DFT results

According to BEEF-vdW, platinum (Fm-3m) has a Pt spin moment of 0.22 μB.